{"formula": "TiLi2GeO5", "sg": "P1", "xc": "r²SCAN", "shear modulus μ [GPa]": 64, "Young's modulus [GPa]": 150}
{"formula": "BeNiTmSi", "sg": "Cmc21", "xc": "PBE", "shear modulus μ [GPa]": 60, "Young's modulus [GPa]": 153}